Computed values

compound & system & theory & remark & Hf 4f7/2 chemical shift referenced to the substrate's own Hf 4f7/2 line [eV] & Hf 4f7/2 core-level shift excluding final-state screening, relative to the same line of the substrate [eV] & final-state contribution to the Hf 4f7/2 core-level shift relative to the substrate peak [eV] \\
\hline
hydroxylated monoclinic HfO$_{2}$ (001) facet with 7.6 μ-OH groups per nm² & surface Hf atom (bonded to 6 O, and to F of the adsorbate; 1.1 Å below the adsorbate-free surface's top heavy atom) beside reacted ClF3 (split into ClF2 (on Hf and O) and F (on Hf)), coverage 0.95 × 10¹⁴ cm⁻² & r2SCAN ΔSCF on r2SCAN+rVV10 geometries & its lab check passed, but had no case like this; other products may be lower; less sure for a transition metal in a compound & 0.66 & 0.45 & 0.21 \\